formula & space group & case & functional & result \\
\hline
Zn2NiO3 & P-3m1, #164 & lattice fixed to that of Mn2NiO3 & PBE & mean distance to the nearest neighbour 2.167 Å; mean distance from the Zn site to its 6 nearest neighbours 2.185 Å \\
wurtzite GaP & P63mc & +1.5% biaxial strain in the (0001) plane, other dimensions held & PBE & mean distance to the nearest neighbour 2.403 Å; shortest distance from Ga to its first shell of neighbours 2.403 Å; longest distance from Ga to its first shell of neighbours 2.408 Å \\
PtPd2NiGe4 & Pm, #6 & ε_biax = -2.25% in the (001) plane, all other strains zero & PBE & mean distance to the nearest neighbour 2.446 Å; shortest distance from Ni to its first shell of neighbours 2.417 Å; longest distance from Ni to its first shell of neighbours 2.520 Å \\
Ga6AlP2As5 & Cm & +1% uniaxial strain along [100], other dimensions held & PBE & mean distance to the nearest neighbour 2.443 Å; shortest distance from Al to its first shell of neighbours 2.398 Å; longest distance from Al to its first shell of neighbours 2.488 Å \\
AlIn3PSb3 & R3m & on the lattice of AlIn3AsSb3 & PBEsol & mean distance to the nearest neighbour 2.612 Å; mean distance from the P site to its 4 nearest neighbours 2.588 Å \\
ScSbSeTe2 & - & 2D sheet, ε_biax = +1% in plane & r²SCAN & mean distance to the nearest neighbour 2.871 Å; height between the outermost atoms 6.884 Å; shortest distance from Sb to its first shell of neighbours 2.804 Å; longest distance from Sb to its first shell of neighbours 2.804 Å \\
WMoTe4 & - & 2D sheet, ε_biax = +4% in plane & PBEsol & mean distance to the nearest neighbour 2.739 Å; height between the outermost atoms 4.034 Å; shortest distance from W to its first shell of neighbours 2.693 Å; longest distance from W to its first shell of neighbours 2.942 Å \\
TiCuAl2 & Cmmm & on the lattice of TiTaAl2 & PBEsol & mean distance to the nearest neighbour 2.798 Å; mean distance from the Cu site to its 12 nearest neighbours 2.832 Å \\
ScNiSb & F-43m, #216 & lattice fixed to that of ScPtSb & PBE & mean distance to the nearest neighbour 2.768 Å; mean distance from the Ni site to its 8 nearest neighbours 2.768 Å \\
Mg2CeCu9 & P6_3/mmc, #194 & ε_biax = -3% in the (11-20) plane, all other strains zero & LDA & mean distance to the nearest neighbour 2.437 Å; shortest distance from Ce to its first shell of neighbours 2.753 Å; longest distance from Ce to its first shell of neighbours 3.330 Å \\
rock salt hafnium(IV) carbide & Fm-3m, #225 & ε_biax = +3% in the (110) plane, all other strains zero & PBE & mean distance to the nearest neighbour 2.364 Å; shortest distance from Hf to its first shell of neighbours 2.364 Å; longest distance from Hf to its first shell of neighbours 2.398 Å \\
Mn3Co2Pt5 & P2/m, #10 & shear strain of +3.38% between the [001] and [010] directions & PBE & mean distance to the nearest neighbour 2.647 Å; shortest distance from Pt to its first shell of neighbours 2.640 Å; longest distance from Pt to its first shell of neighbours 2.907 Å \\